UGeSe (P4/nmm): theory against experiment

Density. Measurements give 9.86 g/cm³ (tetragonal, calculated from X-ray lattice parameters). Calculations give 9.4 g/cm³ with r2SCAN meta-GGA and 9.9 g/cm³ with GGA-PBE.